amorphous InGaZnO₄, O atom (neighbours Ga at 1.85 Å (which has 4 O), In at 2.09 Å (5 O), In at 2.23 Å (5 O); 2.83 Å from the defect) at an O vacancy (charge +2; the missing O was bonded to 3 In and 1 Ga; nearest metals In at 2.2 Å, Ga at 2.2 Å, In at 2.4 Å, In at 2.9 Å and Zn at 3.5 Å), 1 eV broadening, energies calibrated against the measured ZnO peak / r2SCAN with half a core hole (remark: such values missed their lab check; a learned potential made the glass) / onset of the O K-edge absorption (where the cross-section reaches 0.25 Mb) 531.68 eV / centroid of the O K-edge absorption (over 528 to 548 eV) 538.51 eV / peak energy of the O K-edge absorption (1st of 3 peaks) 533.5 eV / peak energy of the O K-edge absorption (2nd of 3 peaks) 537.1 eV / peak energy of the O K-edge absorption (3rd of 3 peaks) 539.1 eV
Mo5 on S-deficient monolayer MoS₂ (freestanding, one S vacancy per 16 top S sites), lowest-energy isomer identified, without surface reaction / rev-vdW-DF2 (remark: the same calculation in r2SCAN+rVV10 missed its lab check; each separated part has a vacancy of its own; rests on an intact structure that is metastable against reacting with the surface) / energy to detach one atom as an isolated adatom 1.15 eV / energy to split into adsorbed clusters of 3 and 2 atoms 1.63 eV
clean (100) surface of TiN, reaction AlMe2(OiPr) → AlMe(OiPr)* + Me* (AlMe2(OiPr) = isopropoxodimethylaluminium), at a gas pressure of 10 Pa, in a 1.16 nm² simulation cell / transition-state theory on rev-vdW-DF2//r2SCAN+rVV10 (remark: this method missed its lab check on sticking probabilities; the product can fall back, so it assumes a further step that takes 1 s; with estimated vibrations) / log10 of the net rate per site in s⁻¹, ignoring competing reactions (150 °C) -16.4 / log10 of the net rate per site in s⁻¹, ignoring competing reactions (250 °C) -13.4 / log10 of the net rate per site in s⁻¹, ignoring competing reactions (350 °C) -11.3 / log10 of the net rate per site in s⁻¹, ignoring competing reactions (450 °C) -10.0
4H-carborundum (space group P6₃mc), nearest-neighbor O_C–V_Si pair, 4H polytype, charge -1, spin 1/2, on the hexagonal site of C and the quasi-cubic site of Si, about C1 symmetry, nucleus: Si with 4 C at 1.84 to 1.90 Å, 1.84 Å from the atom with the most spin / DD-PBE0 on HSE06 geometries / net spin on the atom (in its Voronoi cell) 0.016 electrons
the gas-phase dissociation BMe(OH2) → B(OH2) + CH3 / B2GP-PLYP-D3(BJ)//ωB97X-D3(BJ) (remark: not checked against measurements) / bond dissociation energy at 0 K 3.85 eV
Al₂O₃ film on the Si(001) substrate, Si atom (bonded to 4 Si at 2.34 to 2.41 Å; 1.7 Å into the Si from the interface) in a stack / r2SCAN ΔSCF on HSE06 geometries (remark: atoms' shifts narrowly missed their lab check; one small model of the interface; the frozen core made Si's shifts 12% too large in test molecules) / core-level Si 2p binding-energy shift (relative to the mean line inside the Si) -0.18 eV
adsorbed C₂H₂ on Al/Ni-terminated NiAl(110) / detailed balance with unit sticking on r2SCAN+rVV10//rev-vdW-DF2 (remark: the same calculation in rev-vdW-DF2 missed its lab check on binding energies) / log10 of the desorption rate constant in s⁻¹ (200 °C) -8.5 / log10 of the desorption rate constant in s⁻¹ (300 °C) -4.1 / log10 of the desorption rate constant in s⁻¹ (400 °C) -1.0
the reaction CH2C(C)O* → CH2CO* + C* on Ru(10-15) / rev-vdW-DF2 (remark: this method missed its lab check) / activation barrier from the adsorbed reactant 1.49 eV
the gas-phase reaction Ru(EtCp)(dmpd) + Si(OH)(NH2)3 → Ru(OSi(NH2)3)(EtCp) + Hdmpd, second reactant: a molecular model of a silanol on nitride; surface modeled: silicon nitride; Hdmpd: 2,4-dimethyl-1,3-pentadiene, dmpd: 2,4-dimethylpentadienyl / r2SCAN-D4//ωB97X-D3(BJ) (remark: not checked against measurements; the new group bends back onto the metal, which a surface may not allow) / reaction enthalpy at 298 K 116.9 kJ/mol
gas-phase fragmentation [CoH₂Cl]⁺ (rearranged structure) → H⁺ + CoHCl / ωB97M-V//ωB97X-D3(BJ) (remark: not checked against measurements; unsure, as CCSD(T) disagrees) / dissociation energy at 0 K 7.22 eV
Zn in place of one Si atom 2.3 Å below the Mo/Si-terminated tetragonal MoSi2(110) surface / rev-vdW-DF2 (remark: this method missed its lab check on pure metals) / substitution energy (Zn taken from solid Zn, Si returned to solid Si) 1.29 eV / segregation energy (from the like site 4.5 Å deep, negative if this site is favored) 0.10 eV
the gas-phase dissociative ionization e⁻ + Si3Cl8 → SiCl3SiClSiCl3⁺ (rearranged) + Cl + 2 e⁻, parent molecule: octachlorotrisilane / PBE0-D3(BJ)//ωB97X-D3(BJ) (remark: not checked against measurements) / thermochemical threshold energy at 0 K 11.91 eV